r2SCAN on HSE06 geometries run on polar orthorhombic HfO2 (space group Pca2_1), Ta on the Hf site (Ta_Hf), charge 0, spin 1/2, about C1 symmetry (remark: the electron may be partly the host's own) finished: net spin on all the Hf atoms = 0.09 electrons, net spin on all the O atoms = 0.24 electrons, net spin on all the Ta atoms = 0.68 electrons
PBEsol on HSE06 geometries run on HfO4Si (space group I4_1/amd), Ni on the Hf site (Ni_Hf), charge 0, spin 1, about C1 symmetry finished: net spin on all the Hf atoms = 0.01 electrons, net spin on all the Ni atoms = 1.62 electrons, net spin on all the O atoms = 0.35 electrons, net spin on all the Si atoms = 0.01 electrons